Formula & System & Theory & Distance from the Mg solute to the nearest Cu atom [angstrom] & Bader charge of solute Mg [e] & Mg solute Voronoi volume [Å^3] \\
\hline
Mg at the Σ13 (320)[001] symmetric tilt grain boundary in fcc Cu & most stable site, one solute atom per 0.69 nm² & DFT-r2SCAN & 2.71 & 1.59 & 14.4 \\